crystal  space group  system  theory  remark  total spin magnetic moment of the cell [Bohr magnetons]  largest on-site spin moment [Bohr magnetons]
cubic PbPdTi  F-43m, #216  Ga dopant on a Pb site, 1 of 8 replaced  PBEsol  doubtful  0.363  0.053
monoclinic La2MgO6Ti  C2/m, #12  F dopant on an O site (5-fold site), 1 of 18 replaced  optB88-vdW+U  -  1  0.312